Calculations on TaRu8 [I4/mmm] (+0.5% uniaxial strain along [001]) with r2SCAN yield a calculated E_gap of 0.0 eV.

Calculations on Ga₂Al₈P₄Sb₅As [C2] (+1% biaxial strain in the (001) plane) with HSE06 yield a calculated E_gap of 1.3 eV.

Calculations on Hf₂CAs [P6₃/mmc] (-2% biaxial strain in the (0001) plane) with HSE06 yield a calculated E_gap of 0.0 eV.

With GW (G0W0@HSE06), we obtain for CuHg₂AlTe₄ [Pmn2₁] (-3% uniaxial strain along [100], other dimensions held) a calculated E_gap of 0.9 eV.

With DD-r²SCANH, we obtain for ordered Ga₀.₈Al₀.₂P [I4̄m2] (at 6 GPa) a calculated E_gap of 2.2 eV.

Calculations on InGaAl₈As₄P₆ [Pm] (+1.5% biaxial strain in the (001) plane) with HSE06 yield a calculated E_gap of 2.1 eV.

With HSE06, we obtain for Cd2Zn3Ga3 [R32] (+1% biaxial strain in the (0001) plane) a calculated E_gap of 0.0 eV.

With r²SCAN+SOC, we obtain for GeBi₂S₂Te₂ [Pmm2] (at 1 GPa) a calculated E_gap of 0.0 eV.

With HSE06, we obtain for Cd₂Zn₄STe₂Se₃ [Cm] (-2% biaxial strain in the (001) plane) a calculated E_gap of 1.8 eV.

With PBEsol, we obtain for Hf3Cr2In3 [Immm] (spins ferromagnetic) a calculated E_gap of 0.0 eV.

With LDA, we obtain for bismuth diselenide (BiSe₂) [C2/m] (-3.6% uniaxial strain along [010]) a calculated E_gap of 0.6 eV.

Calculations on Ca3W2N6 [I4/mmm] (+1% biaxial strain in the (001) plane) with HSE06 yield a calculated E_gap of 0.0 eV.

With r²SCANh, we obtain for Mg₂HgZnSe₄ [R3m] (on the lattice of Mg2HgZnS4) a calculated E_gap of 2.0 eV.

With PBEsol, we obtain for silver tetracyanoborate (AgBC₄N₄) [P4̄3m] (-0.8% biaxial strain in the (001) plane) a calculated E_gap of 4.1 eV.

Calculations on chalcopyrite cadmium tin arsenide (-0.75% biaxial strain in the (110) plane) with HSE06 yield a calculated E_gap of 0.3 eV. Experimentally, unstrained CdSnAs2 (chalcopyrite, I-42d) has a band gap of 0.26 eV.

With HSE06, we obtain for Cs2UO2I4 [C2/m] a calculated E_gap of 2.4 eV.

Calculations on GdYP₂ [R3̄m] (-1.2% biaxial strain in the (0001) plane) with r2SCAN yield a calculated E_gap of 0.0 eV.

With WC, we obtain for Si₃As₄ [P4̄3m] a calculated E_gap of 0.2 eV.

Calculations on NbPt₃ [Pm3̄m] (-1.5% uniaxial strain along [001]) with HSE06 yield a calculated E_gap of 0.0 eV.

Calculations on Mo₃SiC [Cmcm] with PBEsol yield a calculated E_gap of 0.0 eV.

Calculations on Ta₂RuGe₂ [P4/mbm] (on the lattice of Hf2RuGe2) with HSE12 yield a calculated E_gap of 0.0 eV.

With HSE06, we obtain for GeSb2Te4 [R3m] (+2.4% uniaxial strain along [11-20]) a calculated E_gap of 0.3 eV.

Calculations on Ru₂Rh₄Ni₅ [P1̄] with HSE06 yield a calculated E_gap of 0.0 eV.

Calculations on Ni₃Au [I4/mmm] with HSE06 yield a calculated E_gap of 0.0 eV.

With PBEsol+DMFT, we obtain for Ba2CoZnSe6 [Fm-3m] a calculated E_gap of 0.0 eV.

Calculations on Sr₃HfMn₂O₉ [P3̄m1] with HSE06 yield a calculated E_gap of 3.1 eV.

With PBEsol+SOC, we obtain for CrPt [P4/mmm] a calculated E_gap of 0.0 eV.

Calculations on PbMg5Se4Te2 [P3m1] with B3LYP yield a calculated E_gap of 2.4 eV.

Calculations on a nanosheet of ferrous chloride (FeCl₂) with LDA yield a calculated E_gap of 0.0 eV.

Calculations on C6Cl6 [P21/c] (+1% biaxial strain in the (100) plane) with DD-PBE0 yield a calculated E_gap of 6.1 eV.

Calculations on HfVSb [I4/mmm] (-0.5% biaxial strain in the (110) plane) with HSE06 yield a calculated E_gap of 0.0 eV.

Calculations on Ca₂Ni₄AgBi₃ [P4̄m2] (on the lattice of Ca2Ni4AgSb3) with HSE06 yield a calculated E_gap of 0.0 eV.